First-principles data

LAK run on BaMo3Se3 (No. 176), relaxed using the r2SCAN functional finished: product ρλ of resistivity and mean free path (constant mean free path, along a) = 691 ×10⁻¹⁶ Ω m², product ρλ of resistivity and mean free path (constant mean free path, along c) = 15.2 ×10⁻¹⁶ Ω m², product ρλ of resistivity and mean free path (constant mean free path, from the conductivity's mean over directions) = 43.6 ×10⁻¹⁶ Ω m²
RPBE//rev-vdW-DF2 run on star-C4 adsorbed on Ru(0001), star-C4: three bare carbon atoms around a fourth (remark: the same calculation in rev-vdW-DF2 missed its lab check) finished: formation energy (against CH4(g) and H2(g)) = 7.36 eV
RPBE//r²SCAN+rVV10 run on amorphous SiO2 with 4.1 OH per nm², reaction O-H* + SiCl4 → O-SiCl3* + HCl (first ligand exchange), 1.45 nm² cell (remark: r2SCAN+rVV10 missed its lab check on barriers; one patch of a glass that a learned potential made) finished: activation barrier (from the adsorbed state) = 1.16 eV, transition-state energy (relative to the separated reactants) = 1.42 eV, reverse barrier (from the adsorbed products) = 1.33 eV, overall barrier (largest rise from any state to a later one, desorption included) = 1.42 eV
ωB97M-V//ωB97X-D3(BJ) run on the gas-phase reaction Hf(CH3O)(MeCp)2(CH3) + C6H5OH → Hf(OC6H5)(MeCp)2(CH3) + CH3OH, second reactant: a molecular model of a phenolic hydroxyl; surface modeled: an oxidised carbon mask, or a resist finished: Eckart tunneling factor at the highest transition state (100 °C) = 1, Eckart tunneling factor at the highest transition state (200 °C) = 1, Eckart tunneling factor at the highest transition state (300 °C) = 1, Eckart tunneling factor at the highest transition state (400 °C) = 1
HSE06 (relaxed in HSE06) run on N_O in amorphous In-Ga-Zn-O (In:Ga:Zn = 5:1:6), EF = EC, with ½N2 and ½O2 as reference states (remark: a learned potential made the glass; not checked against measurements, and a related check on crystals missed) finished: standard deviation over sites of the formation energy (charge +1) = 0.50 eV, standard deviation over sites of the formation energy (charge 0) = 0.21 eV, standard deviation over sites of the formation energy (charge -1) = 0.30 eV
HSE06 (partly with r²SCAN force constants) + T-matrix and Boltzmann transport run on monoclinic gallium oxide, Er_Ga defect, 1 × 10²⁰ charge-neutral defects per cm³ on octahedral gallium sites (remark: the same calculation in r2SCAN missed its lab check; the longest shear waves are probably too slow) finished: mean phonon-defect scattering rate (1 THz) = 0.49 ns⁻¹
scalar-relativistic LDA run on isolated neutral K–Zr atom pair, lowest electronic state found, relative to the separated-atom limit (remark: not checked against measurements) finished: interaction energy (0.25 Å apart) = 8188.2 eV, interaction energy (0.3 Å apart) = 5386.7 eV, interaction energy (0.35 Å apart) = 3755.8 eV, interaction energy (0.4 Å apart) = 2623.3 eV, interaction energy (0.45 Å apart) = 1863.0 eV, interaction energy (0.5 Å apart) = 1366.4 eV
one-shot HSE06 on r²SCAN+rVV10 orbitals and geometries run on unsupported 6-cation-layer slab model of the brookite TiO2 (100) surface, hkl in the 9.2 × 5.4 × 5.1 Å cell setting, 3 HF/28 Å² adsorbed on each face (remark: not checked against measurements; some molecules are loosely bound and turn easily; sensitive to the arrangement of H) finished: change in ionisation energy from the bare film (from the bulk band edge, mean of both faces) = -0.04 eV
PBEsol on HSE06 geometries run on wurtzite gallium nitride, V_N-P_N associate, charge 0, spin 1/2, about Cs symmetry, nucleus: Ga with 3 N at 1.94 to 1.99 Å, with the most spin, mean of 2 alike finished: quadrupole coupling eQVzz/h of ⁶⁹Ga = 27.4 MHz, net spin on the atom (in its Voronoi cell) = 0.150 electrons
DFT-r2SCAN run on polar Pca2₁ HfO2 with cation-site fractions of 3.12% Gd and 3.12% Ta, zero pressure, single Hf30GdTaO64 SQS realization, uniform (no nucleation or domain walls) switching via Pbcm with through-plane O displacement past the cations (remark: not checked against measurements) finished: switching barrier = 176.7 meV per formula unit, energy of the reversed state relative to the start, with the dopants left in place = 0.4 meV per formula unit, spontaneous polarization (half the charge switched along c) = 69.3 μC/cm²
transition-state theory on r²SCAN+rVV10 run on clean molybdenum (110) surface, tricarbonyl(cycloheptatriene)molybdenum adsorbed on a full inhibitor layer of trimethoxy(propyl)silane (bound by Si(nPr)(OMe)3 → SiC5H13O2* + CH2O* + ½ H2; 2.0 per nm²), in-plane cell area 1.54 nm², pressure of the gas 10 Pa (remark: not checked against measurements; it binds more strongly between the inhibitors; with estimated vibrations) finished: log10 of the equilibrium fractional coverage by the intact molecule, ignoring reactions (250 °C) = -7.4
HSE06 at r²SCAN's lattice run on beta-silicon nitride, H_i-V_N associate, charge -3, Cs symmetry, local vibrational mode: the 2nd highest of 2, a bend or wag of H across its bond to Si, in a phonon gap (remark: its lab check passed, but had no case like this) finished: harmonic wavenumber = 796 cm-1
transition-state theory on r²SCAN+rVV10 run on amorphous SiBCN with 8% H (modelled as Si28B24N54C8H10), one CH4 molecule, at one cell's bottleneck, in a ring of 3 Si, 4 B, 1 C and 6 N atoms, centred 1.37 Å from the nearest atom of the undisturbed glass, closest contact H to H 1.90 Å (remark: not checked against measurements; the glass is a bond-switching model; may hold only below about 10^5 Pa; for the intact gas, which may also react with the glass; uncertain by an order of magnitude or more; a real film may be far more permeable) finished: log10 of the permeability in mol/(m s Pa) (that cell's, dilute gas, 25 °C) = -65.0
optB88-vdW on rev-vdW-DF2 geometries run on bare Cu(100) substrate, ordered monolayer of the alkyne C14H26 (R-C≡CH → RCC* + ½ H2, R = dodecyl), molecular coverage 5.26 nm⁻², 2 per periodic cell (remark: not checked against measurements; noisy by about 0.05 eV) finished: work function of the uncoated surface = 4.83 eV
DFT-r2SCAN run on zinc blende SiGe, B_Si defect, -1 charge state in the ordered alloy (remark: such values missed their lab check; metastable, as the same atoms form a lower defect; one k-point can split like atoms by about 0.3 eV) finished: initial-state Ge 2p binding-energy shift from the perfect crystal (mean over 4 atoms 2.1 Å from the defect's centre) = -0.34 eV
rev-vdW-DF2 run on solid Mg(C5H5)2, molecular crystal, space group P21/c, 2 formula units per primitive cell, hypothetical packing copied from the Fe analogue finished: mean Mg-C bond length = 2.326 Å, shortest intermolecular C-H contact = 2.72 Å, shortest intermolecular H-H contact = 2.30 Å, shortest intermolecular C-C contact = 3.55 Å, shortest intermolecular Mg-C contact = 4.37 Å
LAK + Landauer transport run on D023 Al3Zr(114) / 7.7 Cl atoms per nm² / D023 Al3Zr(114) junction, bottom-up stacking order, aligned close-packed rows, the two electrodes twinned with respect to each other (remark: the same calculation in r2SCAN missed its lab check on sharp joins of pure metals; an idealized interface; a lower structure may exist) finished: specific resistance = 8.30 fΩ m², mean electron reflection probability = 75.9 %, Landauer conductance per area = 0.09148 ×10¹⁵ S/m²
DFT-r2SCAN run on a-InGaZnO4 (low density, 5.53 g/cc), O atom (bonded to 2 In and 1 Ga at 1.83 to 2.13 Å), quenched sample no. 2, free of defects (remark: such values missed their lab check; a learned potential made the glass) finished: quadrupole coupling C_Q of ¹⁷O = 4.36 MHz, field-gradient asymmetry η = 0.23
rev-vdW-DF2 run on cyclo[C(CH3)(NCH3)N(CH3)SiH] adsorbed on Co(0001) (remark: some starts fell apart, so it may be short-lived) finished: C-Si bond length within the adsorbate = 2.30 Å, Si-H bond length within the adsorbate = 1.78 Å, Si-N bond length within the adsorbate = 1.70 Å
DFT-r2SCAN run on m-hafnium oxide, Au_Hf defect, spin-polarized, total moment 0 μB at charge state -1 and 1 μB at charge state -2 (remark: this method missed its lab check) finished: transition level above valence band (-1/-2) = 2.68 eV, transition level below conduction band (-1/-2) = 1.90 eV
transition-state theory on r²SCAN+rVV10 run on clean Ge(001)-2x1, reaction SbH3(g) → SbH2* + H* (dissociative adsorption) at neighbouring atoms of two dimers in one row (bare Ge and bare Ge), surface cell area 2.56 nm² (remark: this method missed its lab check on barriers; a barrierless path may exist) finished: log10 of the rate constant of crossing the barrier in s⁻¹ (from the adsorbed state, 300 °C) = 9.9, log10 of the rate constant of crossing the barrier in s⁻¹ (from the adsorbed state, 400 °C) = 10.3, log10 of the rate constant of crossing the barrier in s⁻¹ (from the adsorbed state, 500 °C) = 10.5
ωB97M-V/SMD//B3LYP-D4 run on NH3-induced Si–Si bond scission in the silicon model cluster Si(OH)3–SiH3 in the aqueous phase, 3 extra explicit H2O, [etchant] = 1 M, associative pathway (remark: this method missed its lab check) finished: gas-phase electronic part of the Gibbs energy barrier at 25 °C = 47.2 kJ/mol, continuum solvation part of the Gibbs energy barrier at 25 °C = -17.5 kJ/mol, zero-point part of the Gibbs energy barrier at 25 °C = 10.0 kJ/mol, thermal enthalpy part of the Gibbs energy barrier at 25 °C = -2.8 kJ/mol, entropic (-TΔS) part of the Gibbs energy barrier at 25 °C = 58.1 kJ/mol
r²SCAN+rVV10//rev-vdW-DF2 run on cyclo[C(C)CCHCHCH]* → CCHCHCHCC* on Ir(111) (remark: the same calculation in rev-vdW-DF2 missed its lab check) finished: activation barrier from the adsorbed reactant = 1.03 eV
r²SCAN with half a core hole run on amorphous In-Ga-Zn-O (In:Ga:Zn = 1:2:1), O atom (neighbours Ga at 1.89 Å (which has 4 O), Ga at 1.91 Å (5 O), Zn at 2.14 Å (4 O), In at 2.29 Å (6 O)), quenched structure 3, no defects, broadening of 1 eV, energy axis shifted so the ZnO peak matches experiment (remark: not checked against measurements; a learned potential made the glass) finished: peak cross-section of the O K-edge absorption (1st of 4 peaks) = 1.30 Mb, peak cross-section of the O K-edge absorption (2nd of 4 peaks) = 0.95 Mb, peak cross-section of the O K-edge absorption (3rd of 4 peaks) = 0.86 Mb, peak cross-section of the O K-edge absorption (4th of 4 peaks) = 0.49 Mb
rev-vdW-DF2 run on BHOC(CF3)(CHC(CF3)(O)) surface species on Rh(111) finished: net Bader charge on the adsorbate = -0.59 e, work function change on adsorption (one adsorbate per 1.57 nm²) = 0.22 eV, highest harmonic wavenumber of the adsorbate = 3063 cm-1
r²SCAN+rVV10 run on a free-standing (011) film of 8 cation layers cut from polar orthorhombic (Pca21) ZrO2, polar axis c, with 1 × (OH⁻ added on the positive face and H⁺ added on the negative face) per 38 Å² cell (remark: not checked against measurements) finished: change from the bulk in the spacing between cation layers 1 and 2 (counted from the polarization's positive face) = -22.5 %, change from the bulk in the spacing between cation layers 2 and 3 (counted from the polarization's positive face) = 11.1 %, change from the bulk in the spacing between cation layers 3 and 4 (counted from the polarization's positive face) = -3.4 %, change from the bulk in the spacing between cation layers 4 and 5 (counted from the polarization's positive face) = 2.9 %, change from the bulk in the spacing between cation layers 5 and 6 (counted from the polarization's positive face) = -2.5 %, change from the bulk in the spacing between cation layers 6 and 7 (counted from the polarization's positive face) = 5.0 %
DFT (LDA) run on Sc-substituted wurtzite GaN (50% cation-site substitution), (0001) film, -1% epitaxial strain, one Ga24Sc24N48 SQS supercell, single-domain state (remark: the same calculation in r2SCAN+rVV10 missed its lab check) finished: piezoelectric constant d33,f of a clamped film (along its normal) = 15.58 pm/V
HSE06 on r²SCAN+rVV10 geometries run on rs-Al0.67Sc0.33N doped with 8.33 cation% Mg and 8.33 anion% O, zero stress, one Al28Sc16Mg4N44O4 special quasirandom structure (SQS) (remark: the same calculation in r2SCAN+rVV10 missed its lab check) finished: energy relative to the wurtzite phase = 88.2 meV per formula unit
harmonic transition-state theory on rev-vdW-DF2 run on elementary step SiBrI2* + * → SiI2* + Br* on NbSi2(10-12) with Si termination (remark: this method missed its lab check on barriers; the surface itself rearranges) finished: log10 of the backward rate constant in s⁻¹ (300 °C, per site at unit coverages) = 5.8
rev-vdW-DF2 on r²SCAN+rVV10 geometries run on one Ca atom on a free-standing trigonal-prismatic (1H) MoS2 monolayer with two adjacent S top-bottom pairs missing (remark: the same calculation in r2SCAN+rVV10 missed its lab check) finished: energy relative to the free atom (at the transition state for passing through) = 0.01 eV, energy relative to an adatom on the pristine sheet (at the transition state for passing through) = 1.36 eV
optB88-vdW//r²SCAN+rVV10 run on amorphous Al2O3 surface with an OH density of 7.2 nm⁻², inhibitor layer of 1-octanethiol (bound by OctSH + OH* → C8H17S* + H2O), 1.11 nm² surface unit cell (remark: r2SCAN+rVV10 missed its lab check on layers' densities and losses; one patch of a glass that a learned potential made; the slab has a lower form) finished: reaction energy per added molecule (from 0 to 0.9 per nm²) = -0.52 eV, reaction energy per added molecule (from 0.9 to 1.8 per nm²) = -0.39 eV, reaction energy per added molecule (from 1.8 to 2.7 per nm²) = -0.35 eV, reaction energy per added molecule (from 2.7 to 3.6 per nm²) = -0.55 eV
rev-vdW-DF2 run on adsorbed WF3 on Si-terminated tetragonal WSi2(112) (remark: this method missed its lab check; some starts fell apart, so it may be short-lived) finished: adsorption energy (negative if bound) = -4.04 eV, formation energy (against W(s), HF(g) and H2(g)) = -1.69 eV